With transition-state theory on HSE06-D3(BJ) on r2SCAN+rVV10 geometries, we obtain for one Cl atom on free-standing monolayer H-phase MoS2 with the closest cross-face pair of S vacancies (remark: not checked against measurements; bonds of the sheet break open; rough, by a factor of ten or more; no tunnelling) a log10 of the rate constant in s⁻¹ for crossing the barrier through the sheet from the landing site at 25 °C of -37.7 and a log10 of the rate constant in s⁻¹ for crossing the barrier through the sheet from the landing site at 400 °C of -9.7.